We ran r2SCAN + SOC on CoIrSb₆ (C2/m, No. 12) and found that its valence spin splitting is 0.00 meV, its valence spin splitting coefficient α is 0.00 eV Å, its conduction spin splitting is 0.00 meV and its conduction spin splitting coefficient α is 0.00 eV Å.
We ran r2SCAN + SOC on CsBaSiO₃(OH) (P2₁, No. 4) and found that its valence spin splitting is 8 meV and its conduction spin splitting is 0.00 meV.
When LiCa₂CuH₆ (Fm3̄m, No. 225) is calculated with r2SCAN + SOC, the valence spin splitting is 0.00 meV, the valence spin splitting coefficient α is 0.00 eV Å, the conduction spin splitting is 0.00 meV and the conduction spin splitting coefficient α is 0.00 eV Å.
When Y3ONS2 (C2/m) is calculated with r2SCAN + SOC, the valence spin splitting is 0.00 meV, the valence spin splitting coefficient α is 0.00 eV Å, the conduction spin splitting is 0.00 meV and the conduction spin splitting coefficient α is 0.00 eV Å.
We ran r2SCAN + SOC on BaMg₂Sb₂ (I4/mmm, No. 139) and found that its valence spin splitting is 0.00 meV, its valence spin splitting coefficient α is 0.00 eV Å, its conduction spin splitting is 0.00 meV and its conduction spin splitting coefficient α is 0.00 eV Å.
When As₂O₃ (P2₁, No. 4) is calculated with r2SCAN + SOC, the valence spin splitting is 0.00 meV and the conduction spin splitting is 42 meV.
We ran r2SCAN + SOC on C22H26Cd2N8O18 (P-1) and found that its valence spin splitting is 0.00 meV, its valence spin splitting coefficient α is 0.00 eV Å, its conduction spin splitting is 0.00 meV and its conduction spin splitting coefficient α is 0.00 eV Å.
We ran r2SCAN + SOC on Cs₂KBP₂ (C2/m, No. 12) and found that its valence spin splitting is 0.00 meV, its valence spin splitting coefficient α is 0.00 eV Å, its conduction spin splitting is 0.00 meV and its conduction spin splitting coefficient α is 0.00 eV Å.
When LaSAt (R3̄m, No. 166) is calculated with r2SCAN + SOC, the valence spin splitting is 0.00 meV, the valence spin splitting coefficient α is 0.00 eV Å, the conduction spin splitting is 0.00 meV and the conduction spin splitting coefficient α is 0.00 eV Å.
When KRaSiO₃(OH) (P2₁, No. 4) is calculated with r2SCAN + SOC, the valence spin splitting is 55 meV, the valence spin splitting coefficient α is 0.27 eV Å and the conduction spin splitting is 0.00 meV.
We ran r2SCAN + SOC on Sc₃O₃N (P2₁/m, No. 11) and found that its valence spin splitting is 0.00 meV, its valence spin splitting coefficient α is 0.00 eV Å, its conduction spin splitting is 0.00 meV and its conduction spin splitting coefficient α is 0.00 eV Å.
We ran r2SCAN + SOC on PaNS (P4/nmm, No. 129) and found that its valence spin splitting is 0.00 meV, its valence spin splitting coefficient α is 0.00 eV Å, its conduction spin splitting is 0.00 meV and its conduction spin splitting coefficient α is 0.00 eV Å.